With r2SCAN with semicore states, we obtain for an O atom (bonded to 3 In and 1 Ga at 1.83 to 2.29 Å) in amorphous In-Ga-O with In:Ga = 1:2 (defect-free, quenched sample 2) (remark: such values missed their lab check; a learned potential made the glass) a ¹⁷O NMR quadrupolar coupling parameter C_Q of -2.40 MHz.

With HSE06 on r2SCAN geometries, we obtain for an O atom (bonded to 1 In, 1 Ga and 1 Zn; 2.32 Å from the defect) at an O vacancy holding one H (charge -1; as H on metal; the missing O was bonded to 2 Ga and 1 Zn; nearest metals Ga at 1.4 Å, Ga at 1.4 Å, Zn at 1.9 Å, Ga at 3.8 Å and In at 3.8 Å) in amorphous InGaZnO4 of low density (5.24 g/cm³) (remark: such values missed their lab check; a learned potential made the glass; metals trap two of the electrons, and in HSE06 such forms are almost never as stable as charge +1) a ¹⁷O NMR quadrupolar coupling parameter C_Q of -7.40 MHz.

With HSE06 on r2SCAN geometries, we obtain for an O atom (bonded to 4 In at 2.14 to 2.40 Å) in amorphous In-Ga-O with In:Ga = 3:1 (defect-free, quenched sample 4) (remark: such values missed their lab check; a learned potential made the glass) a ¹⁷O NMR quadrupolar coupling parameter C_Q of 3.56 MHz.

With LAK on r2SCAN geometries, we obtain for an O atom (bonded to 2 In and 1 Zn; 2.84 Å from the defect) at an O vacancy (charge +2; the missing O was bonded to 2 In and 2 Zn; nearest metals In at 2.0 Å, Zn at 2.3 Å, Zn at 2.3 Å, In at 3.0 Å and Zn at 3.4 Å) in amorphous In-Ga-Zn oxide (In:Ga:Zn = 3:1:1) (remark: such values missed their lab check; a learned potential made the glass; includes a lasting rearrangement of the glass) a ¹⁷O NMR quadrupolar coupling parameter C_Q of 3.85 MHz.